Simulation summary

Task: estimate the HSE06 result for Mg at the Ca position (next to 6 Ca and 8 Pd) in Pd4LaCa3 [P4/mmm, tetragonal] (1 out of 12).
Answer: substitution energy 0.23 eV

Task: estimate the LDA result for Ni at the Ti position (12-fold site) in Ti5Se4 [I4/m, tetragonal] (1 out of 15) (remark: doubtful: it includes the strain energy of another functional's geometry).
Answer: substitution energy 0.89 eV

Q: What does PBEsol give for Sb at the Si position in Heusler Co2MnSi (1 out of 8)?
A: The substitution energy is 2.02 eV.

Q: What does MS0 give for Bi at the Si position in PdCo2Si2 [P4/mbm, tetragonal] (1 out of 12) (remark: doubtful: it includes the strain energy of another functional's geometry)?
A: The substitution energy is 3.61 eV.

Task: estimate the HSE06 result for S substituting for O (site 3 of 5) in BaTiO3 [C2221] (1 in 18) (remark: doubtful: it includes the strain energy of another functional's geometry).
Answer: substitution energy 3.49 eV

Q: What does r2SCAN give for Zn at the Pd position in SnCu2Pd2 [C2/m, monoclinic] (1 out of 12)?
A: The substitution energy is 0.50 eV.

Q: What does r2SCAN+rVV10 give for Br at the S position (5-fold site) in SnMn2S4 [Cmmm, orthorhombic] (1 out of 16) (remark: doubtful: it includes the strain energy of another functional's geometry)?
A: The substitution energy is 0.33 eV.

Task: estimate the PBEsol result for Sb at the P position (site 2 of 3) in SrP2 [P2_1/c, monoclinic] (1 out of 24).
Answer: substitution energy 0.62 eV

Task: estimate the vdW-DF-C09 result for Ga at the Ge position (site 1 of 3) in ordered Sn0.4Ge0.6S0.4Se0.6 [Cm, monoclinic] (1 out of 9) (remark: doubtful: it includes the strain energy of another functional's geometry).
Answer: substitution energy -0.05 eV

Task: estimate the HSE06 result for Ca at the Ta position in L12 Co3Ta (1 out of 8).
Answer: substitution energy 3.81 eV

Q: What does AM05 give for Ag at the W position in scheelite-type WBaO4 [I4_1/a, tetragonal] (1 out of 8) (remark: doubtful: it includes the strain energy of another functional's geometry)?
A: The substitution energy is 13.87 eV.

Task: estimate the HSE06 result for Fe substituting for Si in Ir2Si [Pnma] (1 in 8).
Answer: substitution energy 1.44 eV

Task: estimate the PBEsol result for Au at the Cu position (site 5 of 5) in Cu7Ag [P2/m, monoclinic] (1 out of 28).
Answer: substitution energy -0.13 eV

Task: estimate the PET-MAD-S 1.6 (machine-learned potential) result for Se at the S position (site 1 of 3) in Cu2GeS3 [Fdd2, orthorhombic] (1 out of 12).
Answer: substitution energy 0.39 eV

Task: estimate the LDA result for Cd at the Mg position (site 1 of 2) in Pt12Mg3Ge [P4/mmm, tetragonal] (1 out of 6) (remark: doubtful: it includes the strain energy of another functional's geometry).
Answer: substitution energy 1.77 eV

Q: What does r2SCAN give for Zr at the Nb position (site 4 of 4) in RhNb15 [Pm-3m, cubic] (1 out of 30)?
A: The substitution energy is 0.34 eV.

Q: What does r2SCAN give for Cl at the S position (site 3 of 3) in AlTiLa3S7 [P6_3, hexagonal] (1 out of 14)?
A: The substitution energy is 0.05 eV.

Task: estimate the PBEsol result for Ni at the Pd position in PdBe12 [I4/mmm, tetragonal] (1 out of 4).
Answer: substitution energy 0.87 eV

Q: What does PET-OMat-S (machine-learned potential) give for Li at the Fe position (next to 8 Fe) in Fe11Si5 [Pm-3m, cubic] (1 out of 22)?
A: The substitution energy is 0.30 eV.

Task: estimate the PET-MAD-S 1.6 (machine-learned potential) result for Au at the Rh position (site 1 of 2) in RhNb [Pmma, orthorhombic] (1 out of 12).
Answer: substitution energy 0.68 eV

Task: estimate the MACE-MPA-0 (machine-learned potential) result for Cd at the Ga position (6-fold site) in Ga2GeO5 [Pnnm, orthorhombic] (1 out of 8).
Answer: substitution energy 3.30 eV

Task: estimate the LDA result for Se at the S position (site 2 of 2) in In3ScS6 [R3, rhombohedral] (1 out of 18) (remark: doubtful: it includes the strain energy of another functional's geometry).
Answer: substitution energy 0.49 eV

Q: What does BEEF-vdW give for Bi at the Sn position in SnCuAg2S4 [I-4, tetragonal] (1 out of 4)?
A: The substitution energy is 0.95 eV.

Q: What does HSE06 give for Sn substituting for Zr (site 1 of 4) in HfZr4TiN6 [P3m1] (1 in 16)?
A: The substitution energy is 6.90 eV.